When SiC (4H, P63mc) at ambient pressure is measured, a = 3.081, c = 10.085 Å. When SiC (mixed 4H and 6H, P63mc) at ambient pressure is measured, the density is 3.21 g/cm³ (ceramic, sintered with 1.5 wt% C added, about 0.6 wt% O in powder).
Task: estimate the r2SCAN result for 4H-SiC [P63mc] (at 5 gigapascals).
Answer: unit-cell edge length a 3.055 Å, c lattice constant 10.00 Å, density ρ 3.293 g cm⁻³, average distance from each atom to its closest neighbor 1.871 Å, minimum first-shell coordination distance d_min of Si 1.870 Å and longest Si bond length in the first coordination shell 1.881 Å

Task: estimate the HSE06 result for Ag4Zn [Immm] (remark: without LO-TO splitting).
Answer: ω_max(Γ) 151 cm⁻¹